Computed values

compound & symmetry & system & theory & remark & result \\
\hline
Ni$_2$PdFe$_2$Mn & No. 47 & at 1.5 GPa & r2SCAN meta-GGA & - & DOS near E$_F$ (about ±0.4 eV) 0.611 states/eV per atom; maximum atom-resolved spin moment 3.529 μ_B \\
Al$_2$Ga$_4$PSb$_5$ & No. 156 & - & SevenNet-0 (machine-learned potential) & without LO-TO splitting & ω$_{max}$(Γ) 333 1/cm \\
MnFe3Co3 & Fmm2 & +2.4% uniaxial strain along [010], other dimensions held & r2SCAN meta-GGA & - & calculated energy gap 0.00 eV \\
CoSr$_2$Ge & No. 160 & same cell size and shape as Sr$_2$IrGe & r2SCAN meta-GGA & - & DOS near E$_F$ (about ±0.2 eV) 1.018 states/eV per atom; ν$_{VRH}$ 0.265 \\
Cu$_2$AgCo$_9$ & No. 2 & (001)-plane biaxial strain: -1.5%, cell clamped out of plane & DFT (PBEsol) & - & DOS near E$_F$ (about ±0.4 eV) 1.160 states/eV per atom; near-E$_F$ spin polarization -71.03 %; maximum atom-resolved spin moment 1.684 μ_B; ΔE vs. the undeformed cell 7.661 meV per atom; mean in-plane normal stress in the tension-positive convention -7.738 GPa \\
Ga$_5$Mn$_2$Hf & No. 139 & magnetic moments reversed on every other (101) plane & r2SCAN meta-GGA & - & net spin moment 0.00 μB per atom \\
Zr3Te & I-4 & - & DFT (PBEsol) & - & elastic constant C$_{33}$ 197.1 GPa; elastic constant C$_{44}$ 38.26 GPa; ν$_{VRH}$ 0.336; polycrystalline P-wave velocity 4.792 km s⁻¹; shear sound speed (polycrystalline) 2.384 km s⁻¹; Debye temperature (elastic) 283.5 K \\
Pt$_4$ScBa$_3$ & No. 123 & - & r2SCAN meta-GGA & - & cell volume per atom 25.0 Å³ per atom \\